Computed values

Intact adsorbed SiH2Cl2 on adsorbate-free Mo(110) (areal coverage of 0.89 per square nanometer) was studied in r2SCAN on r2SCAN+rVV10 geometries (remark: at best metastable, as a reacted form is lower), where its work function with the adsorbate equals 4.84 eV. Intact adsorbed GaEt3 on O(2×2)/Ru(0001) surface with hcp-site O at 1/4 ML coverage (areal coverage of 0.99 per square nanometer) was studied in r2SCAN on r2SCAN+rVV10 geometries (remark: at best metastable, as a reacted form is lower), where its work function with the adsorbate equals 4.52 eV. Within r2SCAN on r2SCAN+rVV10 geometries, intact adsorbed SiH2(NMe2)2 on CoSi₂(111) without adsorbates, its outer trilayer consisting of one Co plane between two Si planes (areal coverage of 0.91 per square nanometer) (remark: partly dissociated, with a bond stretched by over 18%) is found to have a work function with the adsorbate of 4.03 eV. Within r2SCAN on r2SCAN+rVV10 geometries, reacted octafluorocyclobutane (split into C4F6 (on Ti) and 2 × F (on Ti)) on pristine TiN(100) (areal coverage of 0.86 per square nanometer) (remark: other products may be lower) is found to have a work function with the adsorbate of 3.36 eV. Intact adsorbed (1,3-cyclohexadiene)(methylcyclopentadienyl)iridium on Ir(111) with a quarter monolayer of O adsorbed at fcc hollows in a (2×2) pattern (areal coverage of 0.98 per square nanometer) was studied in r2SCAN on r2SCAN+rVV10 geometries, where its work function with the adsorbate equals 3.59 eV.